Calculations on hole carriers in triclinic LaCuW₂O₈ [P1̄, no. 2] with r2SCAN with spin–orbit coupling (remark: The undoped crystal's own electrons and holes change the coefficient by 10 μV/K or more up to 10¹⁸ per cm³ at 900 K, and the second set's often at heavier doping and lower temperature too. Those values hang on the gap, and on giving electrons and holes the same relaxation time. r2SCAN usually makes a gap too narrow. HSE06 gives these bands a gap of 2.64 eV) yield a highest power factor over relaxation time (300 K) of 7.2 ×10¹⁰ W/(m K² s), a highest power factor over relaxation time (600 K) of 7.9 ×10¹⁰ W/(m K² s) and a highest power factor over relaxation time (900 K) of 7.1 ×10¹⁰ W/(m K² s).